First-principles data

When an O vacancy with added Cl near the interface of amorphous Al2O3 on amorphous InGa3Zn2O8 (0.3 Å into the amorphous InGa3Zn2O8 from interface 1) is calculated with HISS (remark: one site in one model; not checked against measurements), the binding energy Eb referenced to an isolated Cl atom, positive for a bound state, with the defect charge unchanged at +1 is 3.33 eV and the E_bind of Cl (isolated-atom reference, positive = stable against loss of the atom), EF at the amorphous InGa3Zn2O8 CBM is 2.20 eV.
When an isolated pair of neutral Ca and Te atoms (lowest electronic state found, head-on collision, by centre-of-mass energy) is calculated with scalar-relativistic CCSD(T) (remark: not checked against measurements), the minimum approach distance at an energy of 1000 eV is 0.607 Å and the minimum approach distance at an energy of 3000 eV is 0.415 Å.